Computed values

## Nb2Se5 in Fdd2
PBEsol results
lowest Γ-point phonon frequency excluding acoustic modes (imaginary reported as negative): -26.06 cm-1

## zincite (zinc monoxide), -2% biaxial strain in the (10-10) plane
PET-OMAD-S (machine-learned potential) results
lowest Γ-point phonon frequency excluding acoustic modes (imaginary reported as negative): 80.87 cm-1

## Zr2CrFe3 in R-3m, rhombohedral
HSE06 results
remark: not the ground state; doubtful
lowest Γ-point phonon frequency excluding acoustic modes (imaginary reported as negative): 124.6 cm-1

## Ti3TaN in Pm-3m
PBEsol results
lowest Γ-point phonon frequency excluding acoustic modes (imaginary reported as negative): 185.6 cm-1
EPC constant λ: 0.313
300 K electron mean free path: 6.667 nm